Within r2SCAN + SOC, electrons in TiRhAs (Pnma) (remark: The undoped crystal's own electrons and holes change the coefficient by 10 μV/K or more up to 10²⁰ per cm³ at 300 K, up to 10²¹ at 600 K and up to 10²¹ at 900 K, and the second set's often at heavier doping and lower temperature too. Those values, of which some even have their sign reversed, hang on the overlap, and on giving electrons and holes the same relaxation time. r2SCAN can close a real gap. HSE06 gives these bands no gap) is found to have a maximum power factor per unit relaxation time (PF/τ) at 300 K of 3.9 ×10¹⁰ W/(m K² s), a maximum power factor per unit relaxation time (PF/τ) at 600 K of 5.1 ×10¹⁰ W/(m K² s) and a maximum power factor per unit relaxation time (PF/τ) at 900 K of 2.4 ×10¹⁰ W/(m K² s).
Within r2SCAN + SOC, electrons in MgAl2Te2Se2 (C2) is found to have a maximum power factor per unit relaxation time (PF/τ) at 300 K of 5.7 ×10¹⁰ W/(m K² s), a maximum power factor per unit relaxation time (PF/τ) at 600 K of 22 ×10¹⁰ W/(m K² s) and a maximum power factor per unit relaxation time (PF/τ) at 900 K of 44 ×10¹⁰ W/(m K² s).
Holes in Bi2O2Te (I4/mmm) was studied in r2SCAN + SOC (remark: The undoped crystal's own electrons and holes change the coefficient by 10 μV/K or more up to 10²⁰ per cm³ at 300 K, up to 10²⁰ at 600 K and up to 10²⁰ at 900 K, and the second set's often at heavier doping and lower temperature too. Those values, of which some even have their sign reversed, hang on the overlap, and on giving electrons and holes the same relaxation time. r2SCAN can close a real gap. HSE06 gives these bands a gap of 0.05 eV), where its maximum power factor per unit relaxation time (PF/τ) at 300 K equals 13 ×10¹⁰ W/(m K² s), its maximum power factor per unit relaxation time (PF/τ) at 600 K equals 26 ×10¹⁰ W/(m K² s) and its maximum power factor per unit relaxation time (PF/τ) at 900 K equals 36 ×10¹⁰ W/(m K² s).
Electrons in Ge5SeS4 (C2/m) was studied in r2SCAN + SOC (remark: The undoped crystal's own electrons and holes change the coefficient by 10 μV/K or more up to 10¹⁹ per cm³ at 300 K, up to 10¹⁹ at 600 K and up to 10²⁰ at 900 K, and the second set's often at heavier doping and lower temperature too. Those values, of which some even have their sign reversed, hang on the gap, and on giving electrons and holes the same relaxation time. r2SCAN usually makes a gap too narrow. HSE06 gives these bands a gap of 0.14 eV), where its maximum power factor per unit relaxation time (PF/τ) at 300 K equals 14 ×10¹⁰ W/(m K² s), its maximum power factor per unit relaxation time (PF/τ) at 600 K equals 57 ×10¹⁰ W/(m K² s) and its maximum power factor per unit relaxation time (PF/τ) at 900 K equals 120 ×10¹⁰ W/(m K² s).
Electrons in Ag2S2O7 (P-1) was studied in HSE06 + SOC, where its maximum power factor per unit relaxation time (PF/τ) at 300 K equals 3.0 ×10¹⁰ W/(m K² s), its maximum power factor per unit relaxation time (PF/τ) at 600 K equals 8.2 ×10¹⁰ W/(m K² s) and its maximum power factor per unit relaxation time (PF/τ) at 900 K equals 15 ×10¹⁰ W/(m K² s).
Within r2SCAN + SOC, holes in CuAlTeS (Cc) is found to have a maximum power factor per unit relaxation time (PF/τ) at 300 K of 10 ×10¹⁰ W/(m K² s), a maximum power factor per unit relaxation time (PF/τ) at 600 K of 27 ×10¹⁰ W/(m K² s) and a maximum power factor per unit relaxation time (PF/τ) at 900 K of 42 ×10¹⁰ W/(m K² s).
Within r2SCAN + SOC, holes in Sr(OH)Cl·4H2O (P-1) (remark: The holes are so heavy that they may hop rather than move in bands, which the calculation assumes) is found to have a maximum power factor per unit relaxation time (PF/τ) at 300 K of 5.9 ×10¹⁰ W/(m K² s), a maximum power factor per unit relaxation time (PF/τ) at 600 K of 6.7 ×10¹⁰ W/(m K² s) and a maximum power factor per unit relaxation time (PF/τ) at 900 K of 7.1 ×10¹⁰ W/(m K² s).
Electrons in Li14P2O3N6 (P-3) was studied in HSE06 + SOC, where its maximum power factor per unit relaxation time (PF/τ) at 300 K equals 14 ×10¹⁰ W/(m K² s), its maximum power factor per unit relaxation time (PF/τ) at 600 K equals 40 ×10¹⁰ W/(m K² s) and its maximum power factor per unit relaxation time (PF/τ) at 900 K equals 59 ×10¹⁰ W/(m K² s).
Within r2SCAN + SOC, electrons in Ca4SnSe5 (C2/m) is found to have a maximum power factor per unit relaxation time (PF/τ) at 300 K of 11 ×10¹⁰ W/(m K² s), a maximum power factor per unit relaxation time (PF/τ) at 600 K of 30 ×10¹⁰ W/(m K² s) and a maximum power factor per unit relaxation time (PF/τ) at 900 K of 49 ×10¹⁰ W/(m K² s).
Within HSE06 + SOC, holes in Ag2In2TeS3 (C2) is found to have a maximum PF/τ at 300 K with a Seebeck coefficient of at least 100 μV/K in magnitude of 8.0 ×10¹⁰ W/(m K² s).
Within r2SCAN + SOC, holes in Sr2PtTeO6 (C2/m) is found to have a maximum power factor per unit relaxation time (PF/τ) at 300 K of 12 ×10¹⁰ W/(m K² s), a maximum power factor per unit relaxation time (PF/τ) at 600 K of 20 ×10¹⁰ W/(m K² s) and a maximum power factor per unit relaxation time (PF/τ) at 900 K of 23 ×10¹⁰ W/(m K² s).
Within HSE06 + SOC, electrons in In2SnTe4 (I-4) is found to have a maximum PF/τ at 300 K with a Seebeck coefficient of at least 100 μV/K in magnitude of 2.4 ×10¹⁰ W/(m K² s) and a maximum PF/τ at 600 K with a Seebeck coefficient of at least 100 μV/K in magnitude of 7.2 ×10¹⁰ W/(m K² s).